Computed values

We ran DFT-r2SCAN on a (110) slab of intermetallic NiAgCu2 in P4mm (5.7 Å film) and found that its average nearest-neighbor distance is 2.448 Å, its slab thickness between the outermost nuclei is 4.142 Å and its shortest interatomic distance is 2.336 Å.

When Hf2SnSiO8 in I-4m2 is calculated with HSE03 (remark: doubtful: it includes the strain energy of another functional's geometry), the mixing energy relative to HfSiO4 and HfSnO4 in the I41/amd structure is 32.34 meV per atom.

We ran DFT-PBEsol on LiTaO3 (lithium tantalate) in Cmcm and found that its ΔEf is -2.59 eV atom⁻¹. Measurements on LiTaO3 (hexagonal, R3c) find a formation enthalpy of -1419.2 kJ/mol (298 K).

When Hf8Al3Ge (hafnium aluminum germanide) in P422 is calculated with PET-OMat-S (machine-learned potential), the mean atomic volume is 20.1 Å^3/atom.

We ran r2SCAN+D3(BJ) on a 2D slab of BiTeI (bismuth telluride iodide) in P3m1 (3 layers) and found that its cleaving energy is 0.27 J m⁻².

We ran DFT-PBEsol on a (100) thin film of ordered NiGe0.5Si0.5 (about 9 Å thick, with Ti for the outermost Ge) and found that its calculated band gap is 0.00 eV.

When AgAlTe2 (silver aluminium telluride) in P3m1 is calculated with DFT-PBE, the density of states N(E) averaged over approximately EF ± 0.2 eV is 0.180 states/eV per atom and the average electron speed at the Fermi level is 2.859 10⁵ m/s.

When the (110) surface of AlB2P3 in Cmc21 (10.3 Å film) is calculated with r2SCAN+D4, the calculated minimum direct band gap is 1.896 eV.

We ran LAK on a neutral V_Bi center in ScBiAl2O6 (scandium bismuth aluminum oxide) in R3 (40-atom cell) (remark: doubtful) and found that its total spin magnetic moment of the cell is 0.000 μ_B and its largest single-site spin moment (m_max) is 0.000 μ_B.

We ran DFT-PBE on a neutral In_Al center in InAlO3 (indium aluminum oxide) in R32 (40-atom cell, from the pure elements) (remark: doubtful: it includes the strain energy of another functional's geometry) and found that its E_form is 4.35 eV.

We ran optB88-vdW on Sn4Ge4SSe5Te2 in Pm and found that its ΔEf is -0.32 eV atom⁻¹.

When B substituting for Zn in ScZnInO4 in R3m (1 in 4) is calculated with DFT (LDA) (remark: doubtful), the total spin magnetic moment of the cell is 0.104 μ_B and the largest single-site spin moment (m_max) is 0.028 μ_B.

We ran DFT-PBE on HfWN2 (hafnium tungsten nitride) in P3 and found that its length of lattice vector a is 5.253 Å and its cell length c is 5.856 Å.

When the (110) surface of Sc2Ta2GaAs in F222 (4.5 Å film) is calculated with DFT-r2SCAN, the electron work function is 3.83 eV.

We ran DFT-r2SCAN on a F_N center (next to 3 Hf and 3 Zr) in HfZrTiN3 (hafnium zirconium titanium nitride) in P3m1 (1 in 12) and found that its density of states N(E) averaged over approximately EF ± 0.4 eV is 0.357 states/eV per atom.

We ran DFT-PBE on a (0001) slab of lonsdaleite silicon (9.5 Å film, hydrogen-capped) and found that its electron affinity (EA) is 3.74 eV.

When a (001) slab of intermetallic Ni3Sn4 in C2/m (15.3 Å film) is calculated with DFT-PBE, the average nearest-neighbor distance is 2.580 Å, the slab thickness between the outermost nuclei is 13.33 Å and the shortest interatomic distance is 2.487 Å.

When a sheet of GeBiSbTe4 in R3m (1 layer) is calculated with optB88-vdW (remark: doubtful: it includes the strain energy of another functional's geometry), the cleaving energy is 0.41 J m⁻².

When a neutral Cu interstitial in GeSi2C2Sn in P3m1 (24-atom cell) is calculated with DFT-PBEsol, the largest atomic shift in the host crystal is 0.961 Å.

We ran DFT-PBE on a (11-20) slab of GeSi2 in P3m1 (3.9 Å film, hydrogen-capped) (remark: doubtful: it includes the strain energy of another functional's geometry) and found that its γ (relative to bulk and molecular H2) is 0.172 J m⁻².

We ran DFT (LDA) on a (11-20) slab of K2PdC2 (potassium palladium carbide) in P-3m1 (7.8 Å film) and found that its valence band maximum below the vacuum level is 3.17 eV.

We ran DFT-PBEsol on Ge2Bi2Te5 in Cm and found that its calculated density is 7.080 g/cm3, its average nearest-neighbor distance is 2.872 Å, its length of lattice vector a is 13.55 Å, its unit cell dimension b is 6.097 Å, its cell length c is 9.560 Å and its conventional-cell β is 134.5 degrees. When Ge2Bi2Te5 (trigonal, P-3m1) is measured, the density is 7.244 g/cm³ (calculated from lattice parameters).

When a neutral V_Mg center in ordered Mg0.25Cd0.5Zn0.25O in Amm2 (32-atom cell, from the pure elements) is calculated with DFT-PBEsol, the E_form is 8.39 eV.

When ordered Hf0.25Zr0.25Ti0.5O2 in Pmmm is calculated with SCAN (remark: doubtful: it includes the strain energy of another functional's geometry), the mixing energy relative to HfTiO4 and ZrTiO4 in the Pmmm structure is 0.715 meV per atom.